The Al_{Ga}–Mn_{Ga} pair in gallium nitride (charge -1, spin 5/2, about C1 symmetry, nucleus: Ga with 4 N at 1.90 to 1.96 Å, 3.2 Å from the atom with the most spin, mean of 2 alike) was studied in DD-PBE0 on HSE06 geometries (remark: the isotropic part lacks core polarization), where its ⁶⁹Ga isotropic hyperfine coupling equals 9.27 MHz and its Ga-69 dipolar hyperfine constant A_dip (A∥ = A_iso + 2A_dip) equals 0.56 MHz.
Within r²SCAN+rVV10, the etch step H(g) → H (on the site's neighbour Si), with none of the surface's bonds parted, though Si-Si is stretched to 2.9 Å (the first reaction of H• near the C-Si back bond of (*Si)2(*SiH)CH; C in place of the reacting Si atom) on Si(100)-(2×1), with one H on each dimer atom (1.18 nm² cell) (remark: not checked against measurements) is found to have a product energy relative to the separated reactants of -1.12 eV.
Within r²SCAN+rVV10, (Mg, Ti) co-doped layered hexagonal AlN with 16.7% Mg and 16.7% Ti on the cation sites, layers held flat (Al32Mg8Ti8N48 SQS supercell, one configuration, coherent with wurtzite (0001) at -3% biaxial strain) (remark: not checked against measurements) is found to have a unit-cell parameter a of 3.090 Å and a c-axis lattice constant of 4.572 Å.
The N_{O}–P_{Si} pair in zircon-type hafnium silicate (charge -1, spin 1/2, about C1 symmetry, nucleus: Si with 4 O at 1.61 to 1.63 Å, 3.65 Å from the atom with the most spin) was studied in r²SCAN on HSE06 geometries (remark: this charge is never the stable one; the isotropic part lacks core polarization), where its ²⁹Si a_iso equals -1.49 MHz and its anisotropic ²⁹Si hyperfine constant b (A∥ = a + 2b) equals -0.93 MHz.
Within DD-r²SCAN, an O_{i} center in monoclinic zirconia (No. 14) (M_tot = 1 μ_B at q = -1, M_tot = 0 μ_B at q = -2) (remark: one charge is never the lowest (negative U); such values missed their lab check) is found to have a full width at half maximum of the emission band at 0 K for electron capture at charge -1 of 0.66 eV.
Zn substituted at the Ni position in non-crystalline Ni50Ta50 (mean across local environments, one per site) was studied in DFT (r2SCAN) (remark: a learned potential made the glass), where its QB(Zn) equals -0.36 e, its QTAIM atomic volume of Zn equals 13.0 Å3, its m_Zn equals 0 μB and its shortest interatomic distance from Zn equals 2.35 Å.
single Pb atom on freestanding 1T-HfS2 monolayer with one S vacancy in the top S layer (adsorbed from above) was studied in r²SCAN+rVV10, where its QB(Pb) equals 0.40 e, its closest Pb–S distance equals 2.84 Å and its closest Pb–Hf distance equals 3.35 Å.
Within rev-vdW-DF2, dissociation of adsorbed CH3CO into CH3C* and O* on Al-terminated NiAl(100) (remark: this method missed its lab check) is found to have an activation energy (Ea) relative to the adsorbed reactant state of 0.37 eV.
Within DFT (r2SCAN), an O atom (bonded to 3 In and 1 Zn; 2.55 Å from the defect) at an O vacancy holding one H (charge +1; as H on metal; the missing O was bonded to 2 In and 2 Zn; nearest metals Zn at 1.9 Å, Zn at 1.9 Å, In at 2.1 Å, In at 2.5 Å and Zn at 3.7 Å) in amorphous In-Ga-Zn oxide (In:Ga:Zn = 3:1:1) (remark: not checked against measurements; a learned potential made the glass; without the cell's charged background, about 0.2 eV higher per unit of positive charge; with the core hole its sign may differ) is found to have an initial-state O 1s core-level binding energy shift relative to the O average in the defect-free film of 0.18 eV and an initial-state oxygen 1s core-electron binding energy minus that of the same atom without the defect of 0.24 eV.
Within RPBE//rev-vdW-DF2, the decomposition of surface-bound CH3CH(CH3)OH to surface-bound CH3C(CH3)OH and H on Mo(110) with 4.5 coadsorbed N(CH3)2 per nm² (slab area 1.12 × 10⁻¹⁴ cm² per cell) (remark: the layer rearranges into a higher form than its reference, and a lower one may exist; the reactant is unbound in this method, so this means little) is found to have an activation energy (Ea) relative to the adsorbed reactant state of 3.14 eV.
sodium and indium co-doped zinc blende ZnO, 25 at.% Na and 25 at.% In on the cation sublattice (relaxed lattice parameters and positions (zero stress), one Zn24Na12In12O48 SQS, no configurational averaging) was studied in r²SCAN+rVV10 (remark: not checked against measurements; a structure has almost no gap, so the k-mesh may be too coarse), where its energy above the wurtzite phase equals 55.3 meV per formula unit.
Within DFT (r2SCAN), the Mg_{Ga}–V_{Ga} pair in gallium phosphide (lowest-energy configuration for each charge state) (remark: not checked against measurements) is found to have a V_rel (q = -2, EF = VBM) of -13.1 Å3, a defect relaxation volume in charge state -2 at EF = E_CBM of -7.0 Å3, a biaxial strain coefficient of the defect formation energy ((001) plane, tensile positive), lowest value over all orientations, charge state -2, Fermi energy at the valence-band edge of 18 meV/%, an upper bound over defect orientations of the formation energy change per unit tensile biaxial strain in the (001) plane, charge -2, Fermi level at VBM of 211 meV/%, a lowest slope of formation energy vs. tensile strain among defect orientations, uniaxial stress along [110], charge -2, Fermi level at the valence band maximum of -15 meV/% and a formation energy change per unit tensile strain under [110] uniaxial stress, highest value over orientations, q = -2, EF at the valence band maximum of 223 meV/%.
A Ta atom (bonded to 5 N, and to O of the surface) of intact adsorbed Ta(NMe2)5 on am-Al2O3 with a surface OH concentration of 7.2 per nm² (coverage 0.45 × 10¹⁴ cm⁻²) was studied in HSE06 ΔSCF on r²SCAN+rVV10 geometries (remark: its lab check passed, but had no case like this; one small patch, and a learned potential made the glass; the surface is metastable, as it has a lower form; partly dissociated, with a bond stretched by over 18%; its calibration, in a metal, may not carry over; at best metastable, as a reacted form is lower; a bond of the surface opens; less sure for a transition metal in a compound), where its Ta 4f7/2 binding energy (referenced to the vacuum level of the adsorbate-free surface, calibrated to one measured line) equals 29.43 eV.
a single Zn adatom on the Al(100) surface was studied in transition-state theory on PBEsol with r²SCAN+rVV10's prefactor (remark: the same calculation in r2SCAN+rVV10 missed its lab check on barriers), where its hop frequency per pathway in the easiest direction at 25 °C equals 7.7 s⁻¹, its hop frequency per pathway in the easiest direction at 100 °C equals 1900 s⁻¹, its hop frequency per pathway in the easiest direction at 250 °C equals 1e+06 s⁻¹ and its hop frequency per pathway in the easiest direction at 400 °C equals 3.5e+07 s⁻¹.
Within harmonic transition-state theory on RPBE//rev-vdW-DF2, the surface reaction CH3CH(CH3)CH3* → CH3CH(CH2)CH3* + H* over η2-CuAl(001) (Al/Cu termination, b < c < a setting) is found to have a log10 kb (s⁻¹ per site, unit coverages) at 300 °C of 0.5 and a log10 of the reactive uptake coefficient per gas-surface collision at T = 300 °C of -18.0.
Within DFT (PBEsol), randomly distributed substitutional As on Cu sites in cubic copper (No. 225) (N_defects/N_sites = 12.0/100) is found to have an atomic RMSD from ideal lattice sites of 0.10 Å and a greatest principal strain in any simulation cell with respect to the perfect crystal of equal volume, uncertain by ≤2 points of 0.4 %.
Within r²SCAN on r²SCAN+rVV10 geometries, the reaction Si-O + H2S → Si-SH + H-O of one molecule with one Si-O bond in OSG (SiCOH) with a Si-CH2-Si to Si-O-Si ratio of 1:3 (Si32C16O48H32 cell) (a single typical 1.63 Å bond between the attacked Si (bound to 4 O) and the leaving O (bound to 2 Si, bond angle 144°)) (remark: not checked against measurements; the glass is a bond-switching model) is found to have an E(pre-reaction complex) − E(empty glass) − E(free molecule) of -0.24 eV.
gas-phase ligand exchange between RhCl3 and SiH(CH3)3 to form RhHCl2 and SiCl(CH3)3 was studied in ωB97X-D3(BJ) (remark: a ground state's spin is unsure), where its distance between the Rh and Cl atoms of the reacting bond in the first reactant equals 2.16 Å, its Mayer bond order in reactant 1 of the Rh–Cl bond involved in the reaction equals 1.09 and its Hirshfeld partial charge on the Rh atom of the first reactant equals 0.47 e.
Within r²SCAN + harmonic transition-state theory, interstitial S (S_{i}) diffusion in orthorhombic dinickel silicide (No. 62) (H2S/H2 atmosphere with 1 bar of each gas, along the fastest direction [010], extrapolated from the dilute regime assuming no compound forms) (remark: not checked against measurements; the small cell strains the interstitial, raising its energy; the small cell strains the saddle, raising its energy; an unconverged hop may be higher) is found to have a log10 P (permeability in atoms/m/s, T = 100 °C) of -45.7, a log10 P (permeability in atoms/m/s, T = 400 °C) of -16.8 and a log10 P (permeability in atoms/m/s, T = 800 °C) of -3.3.
the reaction Ru(tmm)(CO)3(g) + 6 O2(g) → Ru(s) + 5 CO2(g) + 2 CO(g) + 3 H2O(g) (tmm: trimethylenemethane) was studied in optB88-vdW//rev-vdW-DF2 (remark: this method missed its lab check, putting depositions too far uphill), where its electronic reaction energy ΔEr equals -23.94 eV, its thermodynamic driving force as ΔG of reaction at 200 °C, each gas at 1 bar equals -25.71 eV, its thermodynamic driving force as ΔG of reaction at 300 °C, each gas at 1 bar equals -26.09 eV and its thermodynamic driving force as ΔG of reaction at 400 °C, each gas at 1 bar equals -26.48 eV.
Within ωB97X-D3(BJ), the gas-phase ligand exchange Ru(MeCp)2 + Al(CH3)3 → Ru(MeCp)(CH3) + Al(MeCp)(CH3)2 is found to have an entropy of the singlet transition state for step 1 of 2 relative to the separated reactants at 298 K and 1 bar of -188.9 J/(mol K) and a zero-point part of the activation enthalpy with respect to the separated reactants in step 1 of the 2-step singlet mechanism of 3.3 kJ/mol.
Within LDA on r²SCAN+rVV10 geometries, a substrate-free HfO2 film with a thickness of 4 cation layers, cut parallel to the (101) plane of the polar Pca21 crystal (c as the polar axis, 1×2 slab, 1 O²⁻ removed from the negative side and placed on the positive side in each 73 Å² cell) (remark: not checked against measurements; the bare film is only metastable; it may have no barrier to the lower form; only metastable) is found to have a reaction energy ΔEr for placing charges on the bare slab's two surfaces (per pair, exothermic if negative) of -0.165 eV.
Within r²SCAN+rVV10, a surface O atom (bonded to Si, and to Si of the adsorbate; 0.4 Å below the adsorbate-free surface's top heavy atom) beside the adsorbed product of the step O-Si(OMe)3* + H2O → O-Si(OH)(OMe)2* + MeOH (earlier: Si(OMe)4 binds at O-H and loses OMe as MeOH) on amorphous SiO2 with 4.1 OH per nm² (coverage 0.69 per nm²) (remark: one small patch, and a learned potential made the glass; the surface is metastable, as it has a lower form; the product may have lower forms) is found to have a r(O-Si) of 1.61 Å and a distance from surface O to the bonded Si atom of the adsorbate of 1.64 Å.
an extra Sn atom in amorphous W64B20N16 (relaxed from the largest voids, mean over sites) was studied in DFT (r2SCAN) (remark: this method missed its lab check; a learned potential made the glass; an estimate, as the glass settled further at some sites; a lower path may be missing; other atoms move most in some hops; single hops understate the barrier to diffusion), where its E_sol at the TS of the minimum-barrier hop (vs. bulk Sn) equals 5.16 eV.
The ligand transfer F* + CH3COCl → Cl* + CH3COF, which hands Cl to a top Zn atom (originally bonded to 4 F and 1 O) on fluorinated wurtzite ZnO (10-10) surface with an F coverage of 11.9 nm⁻² (periodic surface cell, 1.34 nm² in area) was studied in ωB97M-V//r²SCAN+rVV10 (remark: r2SCAN+rVV10 missed its lab check on barriers; a higher saddle may lie on the way; other bonds change too; the barrier may be largely the molecule's release from another site; the surface is metastable, as it has a lower form), where its ΔE‡ relative to the adsorbed state equals 0.29 eV.
The etch step (*Ge)GeF3 + *Ge-F → *Ge + *Ge + GeF4(g) (GeF4 leaving, with a neighbour's F; once the site has reacted with 2 F2) on fluorine-terminated germanium (110) with one Ge-F bond per top-layer atom (simulation box with 1.36 nm² in-plane area) was studied in HSE06-D3(BJ)//r²SCAN+rVV10 (remark: r2SCAN+rVV10 missed its lab check on barriers; may include the relief of strain in an etched pit; other bonds change too), where its reverse barrier from the adsorbed products equals 0.29 eV.
Within rev-vdW-DF2, the reaction AlH3(N(CH3)3)* → AlH2(N(CH3)3)* + H* on Rh(111) precovered with 2.5 Me-amd per nm² (1.57 nm² cell, Me-amd: N,N'-dimethylacetamidinate) (remark: this method missed its lab check on clean surfaces' barriers; it may split as it lands) is found to have an activation energy (Ea) relative to the adsorbed reactant state of 0.09 eV.
Within ωB97X-D3(BJ), the gas-phase reaction Hf(N(CH3)2)3Cp + cyclo[CH2SiH2CH2SiH2] → Hf(CH2SiH2CH2SiH2(cyclo[CHCHCHCHCH]))(N(CH3)2)3 (second reactant: a molecular model of a carbosilane ring of two Si; surface modeled: a low-k organosilicate) is found to have a Hf Hirshfeld charge (product) of 0.68 e and a Hirshfeld charge q(Si) at the product's reaction site of 0.33 e.
a near-interface C_Si defect in Al2O3/4H-SiC(0001) (0.6 Å deep in 4H-SiC from interface 2, Al2O3 on the (000-1) C face, 4-fold C-coordinated site) was studied in hybrid DFT (HSE06) (remark: one site in one model), where its net spin moment of the cell at charge +1 equals 1 μB, its d(C–C), shortest bond of the C atom, q = +1 equals 1.320 Å, its intrinsic atomic orbital (IAO) partial charge of C in charge state +1 equals -0.09 e and its largest Hirshfeld atomic magnetic moment, on C, in charge state +1 equals 0.47 μB.
Within r²SCAN+rVV10, initially clean InP(110) after adsorption of 10.9 I atoms per nm² (periodic surface cell, 1.47 nm² in area) (remark: a rebuilt layer, which a real surface needn't reach; from a provisional projection) is found to have an average ICOHP of the I-In bonds for added I coordinated to 2 In of -2.89 eV and a ⟨ICOBI⟩(I–In), added I, CN_In = 2 of 0.53.
A Zn atom (neighbours O at 1.91, 1.95, 1.96 and 2.07 Å; nearest metal Zn at 2.78 Å) in amorphous In-Zn-O with In:Zn = 1:2 (quenched structure 4, no defects) was studied in LAK ΔSCF on r²SCAN geometries (remark: not checked against measurements; a learned potential made the glass), where its Zn 2p BE shift vs. mean Zn BE of the defect-free film equals -0.09 eV.
Within optB88-vdW on rev-vdW-DF2 geometries, an ordered monolayer of the phosphonic acid C11H23O3P (R-PO(OH)2 → RPO3H* + ½ H2, R = undec-10-enyl) on bare (110)-oriented tungsten surface (3.54 molecules/nm², 1 per cell) (remark: this kind of calculation missed its lab check; such changes were mostly too negative; noisy by about 0.05 eV) is found to have a Φ_coated − Φ_uncoated of -1.96 eV.